DFT results

Compound & System & Method & Remark & Result \\
\hline
clean (111) surface of copper & reaction C2H5S* → C2H5* + S* at a full inhibitor layer of diethyl disulfide (bound by Et2S2 → 2 C2H5S*; 2.7 per nm²), 1.48 nm² cell & r²SCAN+rVV10 & this method missed its lab check on layers' densities and losses; the products may lie far above their lowest places & reaction energy excluding product desorption 0.26 eV \\
bare TiN(100) & reaction [C12H28NSi]* + Ru(EtCp)2 → EtCp* + [C12H28NSi]Ru(EtCp)* (Ru(EtCp)2 = bis(ethylcyclopentadienyl)ruthenium) at a full inhibitor layer of (dimethylamino)dimethyl(octyl)silane (bound by SiMe2(nOct)(NMe2) → SiC12H28N* + ½ H2; 1.1 per nm²), 1.78 nm² cell, gas at 10 Pa & transition-state theory on rev-vdW-DF2//r²SCAN+rVV10 & not checked against measurements; from a constrained structure, not a true saddle; its electronic state is in doubt; with estimated vibrations & log10 of the rate constant from the adsorbed state in s⁻¹ at 250 °C -35.9 \\
amorphous HfO2 with 6.7 OH per nm² & reaction [C6H5FN]* + HfCl4 → Cl* + [C6H5FN]HfCl3 at a full inhibitor layer of FC6H4NH2 (bound by FC6H4NH2 + OH* → C6H5NF* + H2O; 3.3 per nm²), less one molecule per cell,, 1.19 nm² cell, gas at 10 Pa & transition-state theory on ωB97M-V//r²SCAN+rVV10 & not checked against measurements; from a constrained structure, not a true saddle; one patch of a glass that a learned potential made; with estimated vibrations & log10 of the rate constant from the adsorbed state in s⁻¹ at 250 °C -3.9 \\
clean (110) surface of tungsten & reaction MoCl5 → MoCl4* + Cl* at a full inhibitor layer of C6H6 (bound by C6H6 → C6H5* + ½ H2; 2.7 per nm²), 1.48 nm² cell, gas at 10 Pa & transition-state theory on optB88-vdW//r²SCAN+rVV10 & not checked against measurements; each molecule is taken to wait as the bound ion; from a constrained structure, not a true saddle; the adsorbed precursor is ionized, so this holds only at about one per cell; the inhibitors move aside, over an unknown barrier; the rate leaves out the wait in a deeper state, so may be far too fast; the top may be a constrained point on the way into the layer; the top may be too high; with estimated vibrations & log10 of the rate constant from the adsorbed state in s⁻¹ at 400 °C -1.2; log10(r_fwd / s⁻¹) per site at 400 °C, reverse reaction neglected -2.4 \\